DFT results

DFT-HSE06 run on baddeleyite (zirconium(IV) oxide), lanthanum substitutional on zirconium (La_Zr), charge +2, spin 3/2, about C1 symmetry, nucleus: Zr with 7 O at 2.01 to 2.35 Å, 6.66 Å from the atom with the most spin (remark: a lower, rearranged state exists; the isotropic part is numerically unsure by about 3 MHz; the isotropic part lacks core polarization) finished: ⁹¹Zr isotropic hyperfine coupling constant = 5.07 MHz
PBEsol on HSE06 geometries run on ordered Hf0.5Zr0.5O2 (#7), vacant oxygen site paired with a carbon substitutional on oxygen (Va_O–C_O), polar orthorhombic phase, Hf and Zr in alternate (001) planes, charge -1, spin 1/2, on the O site with 1 Hf and 2 Zr at a mean 2.11 Å and the O site with 2 Hf and 2 Zr at a mean 2.19 Å, about C1 symmetry, nucleus: Zr with 6 O at 2.11 to 2.23 Å, with the most spin (remark: this charge is never the stable one; the isotropic part is numerically unsure by about 3 MHz; the isotropic part lacks core polarization) finished: ⁹¹Zr isotropic hyperfine coupling constant = -158 MHz